Computed values

ordered Na$_{0.25}$Li$_{0.75}$H (space group Cmmm), temperature: 600, bands: hse06, doping: 20 by Boltzmann transport at a constant relaxation time (r2SCAN's bands fitted to HSE06's, with spin-orbit coupling) => Seebeck coefficient with 10²⁰ holes per cm³ at 600 K from the bands alone 381 μV/K, conductivity mass with 10²⁰ holes per cm³ at 600 K 0.79 mₑ, complexity factor with 10²⁰ holes per cm³ at 600 K 13.6, peak power factor with holes at 600 K for 10 fs 127.3 μW/(cm K²), peak power factor with holes at 600 K for 10 fs along the best axis 142.7 μW/(cm K²), ratio of the best axis's peak power factor with holes at 600 K to the worst axis's at that doping 1.2
LaTiNbO$_{6}$ (space group Cc) by DD-r2SCANH with spin-orbit coupling => calculated band gap 5.70 eV
Ba2YbPt2 (space group P-3m1) by DFT (r2SCAN) => density 7.54 g/cm³, cohesive energy 4.35 eV/atom, states at Fermi level 0.942 per eV per atom
GaNHF (space group P3m1) by r2SCAN+rVV10 => barrier to sliding 8.80 meV/Å², barrier to sliding, at the harder gap if there are two 8.80 meV/Å²
PbCl2-type barium chlorobromide (space group Pnma) by DFT (r2SCAN) => density 4.43 g/cm³, energy above competing phases -18 meV/atom, cohesive energy 4.34 eV/atom [expt.: BaBrCl (Pnma): density = 4.5 g/cm³ (Eu-doped)]
germanium(II) iodide (space group P6$_{3}$mc) by r2SCAN+rVV10 => lowest optical vibration at Γ 17 cm⁻¹, highest vibration at Γ, with the longitudinal shift 189 cm⁻¹, mean frequency of the polar vibrations 62 cm⁻¹
RaPdH$_{2}$ (space group P4/mbm) by DFT (r2SCAN) => energy of formation -0.51 eV per atom
ScFeRh2 (space group Fm-3m) by DFT (r2SCAN) => largest atomic moment 3.53 μB, magnetisation 0.90 T, size of the spin polarisation at Fermi level 57 %, lead of parallel spins over the best other order 41.2 meV per magnetic atom